compound; symmetry; functional; remark; top optical phonon [cm⁻¹]
FeCo5Pd; R3m; EAM (force field); without LO-TO splitting; 302
LaScAgGa; F-43m, No. 216; PET-MAD-S 1.6 (machine-learned potential); without LO-TO splitting; 134
HfNbNiSi2; C2/m, No. 12; PBEsol; without LO-TO splitting; 474
CdSbP; C2; PET-OMAD-S (machine-learned potential); without LO-TO splitting; 424